We ran PBE+D3(BJ) on Li₃NaBr₄ [Pm-3m, cubic] and found that its enthalpy of mixing ΔH_mix from the Fm-3m end members NaBr and LiBr is 27.22 meV/atom.